Relaxed structures from a DFT study of an O vacancy near the interface of Al2O3 on Si(001)

They can include metastable forms and reference structures, such as a clean host or a free molecule. Learned potentials proposed many of the starting structures, and made any amorphous part.

A periodic cell (Al108H8O185Si208, charge +2), relaxed in HSE06:
509
Lattice="10.8885 10.8885 0 -10.8885 10.8885 0 0.0498 0.3116 31.9149" pbc="T T T"
O 1.382 4.16 0.124
O 4.01 7.079 0.123
O 1.439 15.092 0.101
O -6.827 6.971 0.152
Si 0.204 5.266 0.522
Si 5.108 5.932 0.531
Si -4.886 10.419 0.542
Si 5.943 10.386 0.501
Si -2.529 13.469 0.536
Si 0.246 16.166 0.548
Si -5.751 5.818 0.575
Si -7.84 8.166 0.622
Si 2.558 3.17 0.734
Si 2.995 8.223 0.712
Si -3.167 8.747 0.663
Si 7.715 8.774 0.656
Si -0.211 11.338 0.674
Si 8.003 13.664 0.73
Si 2.54 14.027 0.734
Si -0.041 0.38 0.87
Si 1.348 6.929 1.809
Si -4.011 12.224 1.848
Si 1.38 17.843 1.8
Si -1.327 4.142 1.904
Si -4.09 6.943 1.851
Si 6.793 6.979 1.855
Si -1.406 9.697 1.884
Si 9.478 9.679 1.912
Si 6.722 12.174 1.907
Si -1.346 15.054 1.87
Si 4.12 4.338 1.973
Si -6.625 9.629 1.95
Si 4.257 9.64 2.012
Si 1.393 12.419 1.994
Si 4.076 15.186 2.021
Si 1.525 1.548 2.076
Si -2.717 5.571 3.205
Si 0.014 8.301 3.174
Si -5.372 13.715 3.158
Si 5.447 13.721 3.248
Si -2.697 16.476 3.171
Si 0.044 19.185 3.198
Si 2.7 5.643 3.301
Si -8.005 10.979 3.304
Si 2.808 11.021 3.255
Si -0.024 13.746 3.333
Si 2.691 16.544 3.324
Si -0.023 2.812 3.363
Si -5.383 8.241 3.358
Si 5.52 8.258 3.381
Si -2.687 11.018 3.357
Si 8.201 11.05 3.366
Si -4.051 4.197 4.588
Si 1.382 4.237 4.643
Si -1.334 6.942 4.572
Si -9.475 9.648 4.588
Si 1.396 9.649 4.565
Si -6.707 12.411 4.623
Si -4.04 15.098 4.551
Si 1.358 15.131 4.648
Si -1.341 17.833 4.572
Si -1.343 1.486 4.735
Si -6.796 6.943 4.687
Si 4.089 6.943 4.68
Si -4.031 9.626 4.687
Si 6.864 9.636 4.704
Si -1.339 12.384 4.696
Si 4.103 12.389 4.651
Si -2.711 2.885 6.022
Si 2.765 2.853 5.968
Si 5.483 5.55 5.953
Si -5.413 5.554 5.976
Si 0.015 5.599 5.981
Si -8.143 8.316 6.012
Si -2.666 8.27 6.007
Si 2.736 8.322 5.991
Si -10.819 10.993 5.993
Si -5.388 11.03 6.009
Si 0.057 11.003 5.971
Si 5.479 11.034 6.01
Si -2.708 13.774 5.993
Si 2.736 13.762 5.99
Si 0.011 16.496 5.989
Si -2.65 19.169 6.014
Si 1.41 1.491 7.343
Si 4.124 4.215 7.325
Si -4.049 6.915 7.346
Si 6.837 6.917 7.333
Si 1.393 6.951 7.348
Si -1.297 9.654 7.337
Si 1.392 12.375 7.345
Si -1.34 15.127 7.35
Si 4.116 15.103 7.339
Si -1.331 4.241 7.358
Si -6.778 9.678 7.356
Si 4.104 9.666 7.354
Si -4.039 12.4 7.367
Si 6.834 12.394 7.376
Si 1.387 17.841 7.36
Si -1.293 20.542 7.356
Si 0.032 2.854 8.698
Si -2.684 5.587 8.725
Si 2.775 5.58 8.687
Si -5.408 8.3 8.698
Si 0.045 8.316 8.711
Si 5.48 8.295 8.693
Si -8.136 11.023 8.722
Si -2.654 11.024 8.698
Si 2.749 11.022 8.715
Si 8.23 11.025 8.703
Si 0.022 13.744 8.697
Si -5.419 13.763 8.703
Si 5.465 13.765 8.712
Si -2.688 16.477 8.718
Si 2.77 16.471 8.698
Si 0.049 19.205 8.727
Si 1.402 4.224 10.035
Si -4.023 9.661 10.043
Si 6.863 9.656 10.043
Si -6.772 12.395 10.044
Si 4.113 12.388 10.044
Si 1.397 15.107 10.037
Si -1.32 1.499 10.092
Si -4.046 4.222 10.069
Si -6.756 6.935 10.073
Si 4.133 6.93 10.069
Si -1.325 6.977 10.057
Si -9.497 9.671 10.1
Si 1.39 9.667 10.091
Si -1.321 12.385 10.094
Si -4.048 15.113 10.065
Si -1.33 17.863 10.059
Si 2.743 2.845 11.394
Si -2.715 2.853 11.441
Si -5.355 5.606 11.445
Si 0.045 5.609 11.371
Si -8.128 8.291 11.426
Si -2.677 8.317 11.444
Si 2.76 8.288 11.419
Si 8.208 8.316 11.447
Si -5.368 11.062 11.367
Si 5.52 11.057 11.368
Si -2.716 13.743 11.438
Si 2.74 13.727 11.393
Si -5.355 16.495 11.444
Si 0.043 16.496 11.371
Si 0.028 0.136 11.481
Si 0.031 11.021 11.478
Si -1.352 4.289 12.702
Si -6.707 9.686 12.673
Si 4.182 9.678 12.671
Si -6.729 15.066 12.695
Si 4.159 15.059 12.691
Si -1.35 15.175 12.701
Si 1.401 1.518 12.814
Si 1.38 6.931 12.782
Si -4.062 12.373 12.834
Si 1.404 12.397 12.816
Si 6.827 12.368 12.834
Si 1.379 17.818 12.781
Si -3.986 6.96 12.852
Si -1.367 9.68 12.85
Si 9.519 9.68 12.852
Si -3.99 17.848 12.856
Si 2.825 5.521 14.011
Si 2.823 16.403 14.003
Si -0.054 2.942 14.055
Si -5.36 8.421 14.099
Si 5.523 8.418 14.107
Si -8.031 10.994 14.062
Si 2.861 10.981 14.065
Si -0.048 13.827 14.052
Si -2.611 5.568 14.225
Si -0.013 8.272 14.164
Si 5.447 13.749 14.166
Si -5.439 13.757 14.167
Si -2.605 16.459 14.221
Si -0.011 19.164 14.164
Si -2.736 11.039 14.269
Si 8.148 11.034 14.275
Si -6.735 6.965 15.25
Si 4.151 6.968 15.27
Si 1.435 4.194 15.353
Si -9.448 9.671 15.357
Si 1.44 9.66 15.361
Si 1.444 15.072 15.354
Si -1.396 1.656 15.514
Si -1.388 12.544 15.512
Si -4.047 15.089 15.52
Si 6.831 15.084 15.523
Si -6.794 12.375 15.553
Si 4.105 12.356 15.556
Si -1.293 6.942 15.682
Si -4.118 9.689 15.703
Si 6.77 9.681 15.714
Si -1.286 17.829 15.679
Si 0.461 0.604 16.397
Si 0.464 11.486 16.397
Si 2.142 2.292 16.555
Si -5.193 5.904 16.637
Si 5.708 5.905 16.639
Si 2.667 8.129 16.627
Si 2.159 13.167 16.557
Si 2.679 19.023 16.601
Si 0.528 16.694 16.747
Si 0.512 5.8 16.759
Si -2.919 8.108 17.023
Si -2.925 13.624 17.031
Si 7.95 13.617 17.034
Si -2.905 18.994 17.029
Si -5.286 11.332 17.069
Si 5.603 11.317 17.095
O 1.575 17.909 17.132
O 1.566 7.008 17.169
O -4.043 6.918 17.274
O -4.024 17.796 17.291
O -3.915 12.282 17.49
O 6.975 12.268 17.506
H 0.15 0.336 17.832
H 4.929 5.34 17.756
O -7.292 8.714 17.782
O 3.575 8.727 17.805
H 0.15 11.197 17.825
H 4.919 16.241 17.764
O 2.134 2.369 18.218
O 0.418 5.035 18.205
O 2.188 13.244 18.219
O 0.456 15.937 18.198
O -2.385 8.757 18.397
O 8.534 8.768 18.39
O -2.618 3.357 18.459
O -2.598 14.24 18.463
O -5.682 11.276 18.703
O 5.212 11.261 18.731
Al 1.067 14.514 19.237
Al 1.061 3.63 19.261
O -9.384 10.037 19.273
O 1.478 10.043 19.293
Al -9.28 11.748 19.282
Al 1.632 11.746 19.283
Al -7.165 8.272 19.439
Al -3.86 11.797 19.384
Al 7.043 11.784 19.405
Al 3.739 8.284 19.461
O 2.501 4.688 19.579
O -5.468 7.613 19.616
O 5.446 7.641 19.587
O -2.103 11.504 19.591
O 8.799 11.516 19.62
O 2.503 15.544 19.617
Al 1.164 6.066 19.721
O 0.361 12.936 19.689
O 0.367 2.05 19.766
O -2.977 5.626 19.844
O -5.463 15.623 19.81
O 5.426 15.575 19.829
Al 1.162 16.932 19.751
Al 8.671 9.648 19.931
Al -2.252 9.656 19.925
O -2.949 16.513 19.857
Al -4.64 6.154 20.037
O 2.247 7.491 20.003
Al -4.609 17.071 20.002
O 2.249 18.36 19.987
Al -3.265 3.782 20.125
O -0.204 7.219 20.071
Al -3.244 14.677 20.131
O -0.188 18.103 20.099
O -3.992 10.198 20.314
O 6.93 10.173 20.31
O -4.302 13.199 20.296
O 6.583 13.184 20.317
Al 0.864 19.677 20.342
Al 0.848 8.789 20.354
Al -6.44 11.108 20.375
Al 4.484 11.099 20.427
O 2.926 11.928 20.5
O -7.972 11.962 20.47
Al 3.911 4.461 20.55
O 0.297 4.702 20.578
Al -1.048 12.486 20.618
Al 3.916 15.292 20.579
O 0.262 15.555 20.55
Al -1.059 1.602 20.679
Al -1.792 6.676 20.659
O -6.608 9.418 20.668
O 4.31 9.405 20.715
Al -1.751 17.527 20.708
O -0.738 9.623 20.821
O -0.693 20.561 20.816
Al -4.877 8.743 20.949
Al 6.06 8.718 20.97
O -1.828 3.154 21.143
O -2.838 8.135 21.072
O -2.776 19.013 21.081
O -1.817 14.013 21.156
O 4.14 13.905 21.646
O -6.728 13.957 21.586
O -4.769 6.595 21.79
O 6.138 6.661 21.758
O -5.701 11.647 21.909
O 5.271 11.614 21.943
O 3.427 5.528 21.995
O -0.281 11.813 22.042
Al -7.997 12.79 22.037
Al -5.035 13.406 22.028
O -3.949 14.958 22.034
O 3.431 16.366 22.005
Al -0.476 4.549 22.12
O 1.366 9.2 22.121
Al 2.816 12.767 22.054
Al 5.873 13.382 22.067
O 6.937 14.949 22.06
Al -0.451 15.3 22.122
O 1.399 20.088 22.085
O -0.34 0.953 22.165
O -1.823 5.763 22.207
O -1.793 16.573 22.234
O 1.611 3.147 22.365
O 1.532 13.971 22.386
Al -0.245 10.04 22.523
Al -0.2 20.912 22.542
Al 4.68 6.508 22.712
O -4.714 9.148 22.723
O 6.293 9.153 22.744
Al 4.666 17.346 22.746
Al -2.538 3.15 22.949
Al -2.71 8.463 22.87
Al 8.235 8.459 22.889
Al -4.27 10.941 22.907
Al 6.737 10.942 22.939
O -3.56 12.567 22.903
O 7.409 12.573 22.914
Al 2.19 4.695 22.967
O 0.732 5.658 23.042
Al -2.574 14.004 22.956
Al 2.194 15.503 22.958
O 0.743 16.458 22.994
Al -3.668 5.589 23.076
Al -3.643 16.479 23.076
O -0.868 19.159 23.143
O 4.019 8.005 23.249
O -0.923 8.34 23.209
O -6.902 7.948 23.265
O -2.607 10.217 23.293
O 8.433 10.219 23.333
O 2.171 11.737 23.32
O -8.73 11.808 23.285
Al 0.522 1.991 23.4
O -0.782 3.282 23.385
Al 2.452 8.793 23.399
O -0.831 14.049 23.438
Al 2.41 19.598 23.381
Al 0.416 12.687 23.507
Al 0.026 7.039 23.939
O -3.277 7.176 23.944
O -5.664 13.627 23.934
O -5.382 16.489 23.935
Al 0.014 17.821 23.885
O 5.329 13.636 23.972
O 5.494 16.478 24.005
O -3.197 18.042 23.962
O -2.91 4.392 24.303
Al -5.967 9.184 24.279
Al 5.025 9.185 24.279
O -0.19 10.829 24.251
O -2.974 15.222 24.303
O 0.06 21.493 24.336
O 3.01 15.025 24.431
O 2.985 4.198 24.462
O -5.233 10.829 24.485
O 5.762 10.833 24.503
O 1.479 18.637 24.526
O 1.485 7.863 24.563
O -7.778 9.704 24.718
Al -6.114 15.132 24.658
Al 4.772 15.101 24.706
O 3.217 9.75 24.752
Al -1.79 10.448 24.852
Al 9.285 10.414 24.9
Al -8.955 11.257 25.029
Al -5.913 12.313 25.041
Al 2.168 11.341 25.079
Al 5.109 12.319 25.073
O 0.974 2.112 25.211
O 1.068 12.943 25.277
O -0.614 16.914 25.254
O -0.629 6.197 25.351
Al -2.018 5.109 25.601
Al -3.569 7.684 25.603
Al 7.469 7.696 25.65
O 5.781 8.315 25.641
O -7.546 12.391 25.619
Al -2.031 15.922 25.567
O -5.244 8.346 25.722
O -2.407 9.019 25.748
O 3.478 12.465 25.663
Al 2.34 3.077 25.777
O 8.684 8.997 25.763
Al 2.364 14.017 25.827
Al 1.962 19.315 26.139
Al 2.043 8.5 26.168
O 8.595 11.449 26.198
O -2.386 11.45 26.213
O 1.44 10.263 26.43
O -6.257 15.361 26.429
O -3.181 6.164 26.464
O -5.042 12.937 26.485
O 4.536 15.245 26.492
O -3.072 17.026 26.475
O -9.393 10.189 26.57
O 5.898 12.897 26.56
O 1.902 15.743 26.599
O 1.888 4.935 26.66
O 3.516 7.503 26.711
O -0.997 4.241 26.787
O -1.026 15.075 26.789
Al 0.292 16.536 26.808
Al 0.298 5.824 26.882
O 3.444 18.357 26.872
Al 3.498 5.782 26.988
O 0.716 18.295 26.983
Al -3.587 12.272 27.144
Al 3.438 16.588 27.091
O 0.807 7.593 27.152
Al 7.379 12.237 27.15
Al 5.267 8.168 27.413
Al -2.706 9.764 27.372
Al 8.284 9.783 27.392
Al -5.74 8.131 27.514
O -7.963 13.859 27.613
Al -6.048 13.906 27.61
O 7.28 8.336 27.683
Al 0.401 10.878 27.736
O 2.783 13.745 27.702
Al 4.759 13.741 27.676
O -3.777 8.361 27.814
Al -1.138 2.907 27.891
O -0.982 9.755 27.943
Al -1.237 13.867 28.004
Al -10.255 10.644 28.096
O 8.038 13.51 28.124
O -0.962 20.632 28.077
Al -3.297 6.641 28.196
O -3.954 10.888 28.172
O 7.071 10.91 28.233
O -2.951 13.52 28.174
Al -3.211 17.542 28.195
O -0.083 1.502 28.327
O -5.28 6.557 28.334
O 5.73 6.61 28.268
O -0.282 12.419 28.335
Al -0.174 19.033 28.3
O 4.707 9.452 28.379
O -1.5 6.966 28.541
Al -0.254 8.171 28.459
Al 1.957 4.388 28.593
O 0.508 16.116 28.621
O 0.504 5.363 28.651
O -6.48 9.433 28.679
O -1.412 17.896 28.683
O 3.392 5.398 28.768
O 4.451 12.252 28.794
O -6.305 12.366 28.786
Al 1.908 15.07 28.757
O 1.793 10.954 28.93
Al 2.72 12.43 28.94
Al -8.009 12.68 28.949
O 5.682 14.637 28.941
O -5.23 14.768 28.933
O 3.345 16.122 28.86
O 1.203 19.855 28.969
Al 5.479 10.77 29.123
O -8.795 11.185 29.139
Al -5.423 10.858 29.184
O -2.925 5.244 29.281
O -2.857 16.137 29.269
Al 5.043 5.489 29.403
Al -8.15 9.541 29.523
Al 7.386 14.505 29.471
Al -3.565 14.569 29.528
Al 5.03 16.218 29.453
O -0.96 3.547 29.579
Al -1.071 5.45 29.566
Al -1.027 16.333 29.616
O 1.779 2.969 29.741
O -0.984 14.414 29.685
O 1.654 13.607 29.841
O 0.531 8.621 29.874
Al 0.172 2.272 29.974
Al -0.016 12.981 30.163
Al 1.394 9.958 30.371
O -5.203 10.906 30.885
O 5.695 10.912 30.853
O 0.411 11.35 31.037
O -5.34 16.487 31.03
O 7.642 14.007 31.127
O -3.361 14.066 31.149
O 5.552 16.331 31.079
O -0.486 16.946 31.148
O -0.621 5.959 31.163
H -2.711 8.69 31.189
H 8.203 8.728 31.191
O -8.153 9.307 31.21
O -0.25 1.264 31.319
O 2.59 9.593 31.509
H -7.55 13.664 31.562
H 3.384 13.704 31.563
O -1.113 12.879 31.881
